[rev-vdW-DF2] decomposition of adsorbed CH3NH to adsorbed CH3 and adsorbed NH on the Mo(111) surface (remark: this method missed its lab check): activation barrier from the adsorbed reactant = 1.55 eV